Simulation summary

When SiH3OC(CF3)(CHC(CF3)(O))* → SiH2OC(CF3)(CHC(CF3)(O))* + H* on Rh(100) is calculated with harmonic transition-state theory on r2SCAN+rVV10//rev-vdW-DF2 (remark: the same calculation in rev-vdW-DF2 missed its lab check on barriers; it probably has a faster way to split; the saddle is mainly another motion than the bond's breaking), the lg(k_fwd/s⁻¹) at 200 °C is 12.3, the lg(k_fwd/s⁻¹) at 300 °C is 12.4, the lg(k_fwd/s⁻¹) at 400 °C is 12.5, the log10 of the backward rate constant in site⁻¹ s⁻¹ at 300 °C and unit coverages is 0.5 and the log10 of the reaction probability per incident gas molecule at 300 °C is 0.0.
We ran r2SCAN ΔSCF on r2SCAN+rVV10 geometries on a C atom (bonded to H, N and C; one of 2 alike) of intact adsorbed pyridine on bare (111) surface of cubic bixbyite In2O3 (coverage 0.56 per nm²) (remark: not checked against measurements; less sure, as electrons probably drifted into a level that the hole pulls down) and found that its C 1s binding energy shift with respect to C bonded to H, N and C in pyridine vapor is 0.07 eV and its final-state (screening) part of the C 1s shift (relative to C bonded to H, N and C in gaseous pyridine) is -1.40 eV.
We ran rev-vdW-DF2 on the reaction Si2H6* → 2 SiH3* on Ru(0001) precovered with 1.9 acac per nm² (1.59 nm² cell, acac: acetylacetonate) (remark: not checked against measurements; an adsorbate has partly split; it may split as it lands; a bond is so stretched that an adsorbate may be little more than its pieces) and found that its reaction energy E_rxn, non-interacting separate adsorbates is -0.13 eV.
We ran optB86b-vdW on r2SCAN geometries on vacancy-mediated Sc diffusion in AlRh (Pm-3m) (on Rh's site, paired with a vacancy of Rh) (remark: not checked against measurements; may not be converged with the cell's size) and found that its vacancy–solute binding energy, positive for attraction is 0.27 eV.
When the SiH3Cl* → SiH3* + Cl* step on Ni/Si-terminated NiSi(111) carrying 0.6 preadsorbed 1,4-diisopropyl-1,4-diazabutadiene (iPr-dad) ligands per nm² (1.54 nm² cell, iPr-dad: 1,4-diisopropyl-1,4-diazabutadiene) is calculated with RPBE//rev-vdW-DF2 (remark: the clean surface was searched harder than the layer; the saddle is mainly another motion than the bond's breaking; the clean surface's cell may differ in width; further bonds break past the saddle), the TS energy shift, covered minus clean surface, gas-referenced is -0.44 eV.
When a Zn atom (bonded to 4 O; 3.48 Å from the defect) at an O vacancy holding one H (charge +1; as H on metal; the missing O was bonded to 2 Ga and 2 Zn; nearest metals Ga at 2.2 Å, Zn at 2.4 Å, Ga at 2.4 Å, Zn at 2.6 Å and Ga at 3.5 Å) in amorphous ternary oxide containing gallium and zinc in a mole ratio of 2 to 1 is calculated with HSE06 on r2SCAN geometries (remark: such values missed their lab check; a learned potential made the glass), the zinc-67 quadrupolar coupling C_Q is 29.6 MHz.
We ran r2SCAN on HSE06 geometries on the C–Mg complex (C_O–Mg_Al) in sapphire (Al2O3) (charge 0, spin 1/2, about C1 symmetry, nucleus: Al with 5 O at 1.85 to 1.98 Å and 1 C at 2.05 Å, 2.05 Å from the atom with the most spin) (remark: the isotropic part lacks core polarization) and found that its ²⁷Al isotropic hyperfine coupling constant is 45.0 MHz and its axial part b of the aluminum-27 hyperfine interaction (A∥ = A_iso + 2b) is 6.99 MHz.
We ran r2SCAN on r2SCAN+rVV10 geometries on a Cl atom (bonded to Hf of the surface) of reacted HCl (split into Cl (on Hf) and H (on O)) on clean a-HfO2 slab (coverage 0.84 per nm²) (remark: one small patch, and a learned potential made the glass; other products may be lower) and found that its ground-state Bader charge of Cl is -0.67 e, its final-state Bader charge of Cl, including the core-hole charge is 0.08 e and its adsorbate's uptake of Bader electrons in response to core ionisation (overstates the charge transfer) is 0.25.
When Cs adatom on a free-standing 1T-HfSe2 monolayer with a nearest-neighbour Se divacancy across the layer, one vacancy in the top and one in the bottom face is calculated with RPBE on r2SCAN+rVV10 geometries (remark: not checked against measurements; the empty opening is metastable), the trans-sheet penetration energy barrier measured from the as-landed position is 3.23 eV.
We ran r2SCAN+rVV10 on the etch step *AsH2 + *AsH → *As + AsH3(g) (AsH3 forming from AsH2 and a neighbouring AsH; once the site has reacted with 3 HCl) on bare (110)-oriented In0.5Ga0.5As substrate (1.46 nm² cell) (remark: the alloy is an ordered stand-in; the saddle covers only a later part of the step) and found that its change in the slab's outward dipole per simulation cell on going from the unreacted surface to the saddle point is 0.01 e Å.
We ran HSE06 on r2SCAN geometries on an O atom (bonded to 1 In and 2 Zn; 2.79 Å from the defect) at interstitial H (charge +1; as a hydroxyl; nearest metals Ga at 2.3 Å, Zn at 2.4 Å, Zn at 2.5 Å, Zn at 2.5 Å and Ga at 2.9 Å) in InGaZnO4 (amorphous, low density, 5.53 g/cm³) (remark: such values missed their lab check; a learned potential made the glass) and found that its NQCC C_Q for ¹⁷O is 3.59 MHz.
We ran rev-vdW-DF2//r2SCAN+rVV10 on the reaction Mg-O-H* + InMe3 → Mg-O-InMe2* + CH4 (next cycle's ligand exchange; following O-H* + MgCp2 → O-Mg(C5H5)* + CpH and then O-Mg(C5H5)* + H2O → O-Mg(OH)* + CpH; the grafted Mg is bonded to two O and one OH of the surface) on low-cristobalite SiO2(101) carrying 4.9 single (Q³) SiOH groups per 100 Å² (1.63 nm² cell) (remark: r2SCAN+rVV10 missed its lab check on barriers; the reference surface relaxed to a lower form; the starting fragment isn't quite the equation's) and found that its reaction barrier with respect to the adsorbed initial state is 0.30 eV, its transition state energy ETS referenced to the non-interacting reactants is -0.64 eV and its reverse barrier from the adsorbed products is 1.51 eV.
When the etch step SF4(g) → 2 F (each on 2 Zr) + SF2 (on 1 O), with the surface's Zr-O parted (SF4 breaking its S-F bond) on bare monoclinic ZrO2(001) (1.07 nm² cell) is calculated with r2SCAN+rVV10 (remark: not checked against measurements; the surface is metastable, as it has a lower form), the reaction energy with the separated reactants as the zero of energy is -5.17 eV.
When a N substitutional on O (N_O) in anatase TiO2 (I41/amd) (net spin 2 μB at charge +3 and 1 μB at charge +2, in a metastable form at charge +2) is calculated with DD-r2SCAN (remark: one charge is never the lowest (negative U); such values missed their lab check), the Franck–Condon shift dFC in charge state +3, from the geometry of charge state +2 is 1.40 eV and the Franck–Condon shift dFC in charge state +2, from the geometry of charge state +3 is 1.47 eV.
We ran r2SCAN ΔSCF on the Ta–Y complex (Ta_Hf–Y_Zr) in ordered Hf0.5Zr0.5O2 (Pc) (polar orthorhombic phase, Hf and Zr in alternate (001) planes, charge 0, atom: Y with 8 O at 2.19 to 3.05 Å, part of the defect) (remark: such values missed their lab check, which had only other elements) and found that its Y 3d XPS chemical shift vs. Y on the Hf site (q = -1) is 0.27 eV, its Y 3d initial-state CLS vs. Y_Hf (q = -1) is 0.26 eV and its final-state contribution to the Y 3d core-level shift relative to Y on the Hf site in charge state -1 is 0.01 eV.
When solid In2(C8H5F3NO)2(OtBu)4 (C8H5F3NO has SMILES [O-]C(=Cc1ccccn1)C(F)(F)F) (molecular crystal, space group P21/c, 4 formula units per primitive cell, hypothetical packing copied from the Al analogue) is calculated with rev-vdW-DF2, the d_avg(In–O) is 2.125 Å, the d_avg(In–N) is 2.284 Å, the shortest C···H contact between neighbouring molecules is 2.56 Å, the minimum intermolecular C–C distance is 3.28 Å and the minimum intermolecular H–H distance is 2.17 Å.
We ran RPBE on Ag substituting for Al at the Σ3 (111)[1-10] symmetric tilt grain boundary in CsCl-type NiAl (1.76 solute atoms per nm²) (remark: not checked against measurements) and found that its segregation energy relative to the equivalent site in bulk NiAl (negative if bound), most stable site is -0.35 eV.
When dissolved Pd in ScAl (Pm-3m) (rich limits set by the pure elements or spontaneous vacancies, ignoring other compounds) is calculated with PBEsol on r2SCAN geometries (remark: the same calculation in r2SCAN missed its lab check; may not be converged with the cell's size; this route is in doubt), the equilibrium activation energy for diffusion by the Sc vacancy mechanism, relative to its most stable site (Sc-rich limit) is 3.84 eV and the Q (V_Sc mechanism, equilibrium, Al-rich, from the most stable site) is 1.88 eV.
We ran HSE06 on r2SCAN geometries on an O atom (bonded to 3 In and 1 Zn; 2.66 Å from the defect) at interstitial H (charge +1; as a hydroxyl; nearest metals Zn at 2.4 Å, In at 2.6 Å, In at 2.7 Å, Zn at 2.9 Å and Zn at 3.0 Å) in amorphous 1:1:2 indium-gallium-zinc oxide (remark: such values missed their lab check; a learned potential made the glass) and found that its NQCC C_Q for ¹⁷O is 2.55 MHz.
We ran GGA-PBEsol on polar orthorhombic (Pca21) HfO2 with Pr on 18.8% of the cation sites and compensating vacancies on 4.69% of the O sites (stress-free, one quasi-random Hf26Pr6O61 cell) (remark: not checked against measurements; the polar phase is strongly distorted) and found that its lattice constant a is 5.266 Å, its b lattice parameter is 5.120 Å and its unit-cell parameter c is 5.165 Å.
We ran rev-vdW-DF2 on the reaction SiH3Cl* → SiH3* + Cl* on Ni-terminated δ-Ni2Si(100) (axes b < a < c) precovered with 5.7 CO per nm² (1.05 nm² cell) (remark: this method missed its lab check on clean surfaces' barriers; the layer rearranges into a higher form than its reference, and a lower one may exist; it may split as it lands; the barrier may be too high, as the path starts above the reactants' lowest state; no saddle was found on the path) and found that its proposed-path barrier height above the adsorbed initial state is 0.88 eV.
When a single Bi adatom on bare β-Mo2N(001) is calculated with transition-state theory on RPBE with rev-vdW-DF2's prefactor (remark: the same calculation in r2SCAN+rVV10 missed its lab check on barriers), the k_hop per path along the easiest direction (T = 25 °C) is 7.5e-12 s⁻¹, the k_hop per path along the easiest direction (T = 100 °C) is 4.1e-07 s⁻¹, the k_hop per path along the easiest direction (T = 250 °C) is 0.10 s⁻¹ and the k_hop per path along the easiest direction (T = 400 °C) is 100 s⁻¹.
When InAlP2 (P-4m2) at a substitutional Ge doping level of 1.4×10²¹/cm³ (12.5% of Al positions) (ordered alloy, periodic array of neutral dopants, at the undoped r2SCAN lattice, no spin-orbit coupling) is calculated with r²SCAN (remark: not checked against measurements), the relative conduction band velocity at EF assuming one electron per dopant (doped over undoped, with the dopant-array band-folding correction) is 0.96, the spectral weight of the unfolded conduction band at the hypothetical EF for n = N_dopant is 94 %, the fraction of conduction-band weight on germanium at the level one electron per dopant would fill to is 9.3 % and the projection of the pristine host conduction band onto the atom the dopant replaces, at the Fermi energy assuming one electron per dopant is 2.5 %.
When the band of the antisymmetric La-O stretch of OH bonded to three La (mixed with the bend of OH bonded to three La; 4 modes per cell) on hydroxylated h-La2O3(0001) (10.0 OH nm⁻²) (1.2 nm² cell) is calculated with GGA-PBEsol (remark: one of several forms of this termination), the mean bond length ⟨r⟩ of the stretching bonds is 2.480 Å.